Ag₂BiCuF₈ [P1̄, triclinic] | DFT (r2SCAN) | computed VBM-to-CBM gap of the insulating spin channel: 1.81 eV
bismuth nickel oxide (BiNiO₃) [R3, rhombohedral] | r²SCAN+U | computed VBM-to-CBM gap of the insulating spin channel: 2.02 eV
RbCr₃F₉ [P6/mmm, hexagonal] | r²SCAN+U | computed VBM-to-CBM gap of the insulating spin channel: 7.06 eV
Rb₂MgU₂Se₆ [C2/m, monoclinic] | r²SCAN+rVV10 | computed VBM-to-CBM gap of the insulating spin channel: 2.79 eV